First-principles data

| compound | system | functional | remark | binding energy (positive if bound) relative to interstitial H 5.2 Å into the β-Ga2O3 (Fermi level at the VBM of β-Ga2O3) [eV] | binding energy (positive if bound) relative to interstitial H 5.2 Å into the β-Ga2O3 (Fermi level at mid-gap of β-Ga2O3) [eV] | binding energy (positive if bound) relative to interstitial H 5.2 Å into the β-Ga2O3 (Fermi level at the CBM of β-Ga2O3) [eV] |
|---|---|---|---|---|---|---|
| Si on Ga's site with added H near the interface of amorphous SiO2 on β-Ga2O3(-201) | 2.5 Å into the β-Ga2O3 from interface 1 | r²SCAN | one site in one model; its depth differs with its charge; not checked against measurements | 0.15 | 0.15 | 0.15 |